DFT results

## NiPbF6 [R-3], (10-10) surface, 6.0 Å film
GGA-PBEsol results
electron affinity: 7.4 eV